Simulation summary

compound; functional; result
dissociation of Ta(NH3)Br2* into Ta(NH2)Br2* and H* on N-terminated ε-TaN(10-11); rev-vdW-DF2; "TS N···H distance (bond cleavage) 1.52 Å; imaginary frequency of the transition state (magnitude, rigid slab) 684 1/cm; Q_ads^TS (Bader, net) 0.06 e; ΔZPE‡ (forward) -0.17 eV"
reaction Ti(CH3CH(CH3)O)(NH2)* → Ti(CH3CH(CH3)OH)(NH)* on N/Ti-terminated TiN(100); rev-vdW-DF2; "TS N···H distance (bond cleavage) 1.46 Å; TS O···H distance (bond formation) 1.17 Å; imaginary frequency of the transition state (magnitude, rigid slab) 1100 1/cm; Q_ads^TS (Bader, net) 0.07 e; ΔZPE‡ (forward) -0.14 eV"
NHNH* → NHN* + H* on Ru(10-11); rev-vdW-DF2; "TS N···H distance (bond cleavage) 1.49 Å; imaginary frequency of the transition state (magnitude, rigid slab) 1131 1/cm; Q_ads^TS (Bader, net) -0.73 e; ΔZPE‡ (forward) -0.19 eV"
Mo(NH2)F6* decomposition to Mo(NH)F6* + H* over Mo/N-terminated β-Mo2N(001); rev-vdW-DF2; "TS N···H distance (bond cleavage) 1.50 Å; imaginary frequency of the transition state (magnitude, rigid slab) 1301 1/cm; Q_ads^TS (Bader, net) -1.85 e; ΔZPE‡ (forward) -0.21 eV"
reaction N2H4* + O* → NH2NH* + OH* on the Mo(111) surface; rev-vdW-DF2; "TS N···H distance (bond cleavage) 1.32 Å; TS H···O distance (bond formation) 1.20 Å; imaginary frequency of the transition state (magnitude, rigid slab) 980 1/cm; Q_ads^TS (Bader, net) -1.11 e; ΔZPE‡ (forward) -0.13 eV"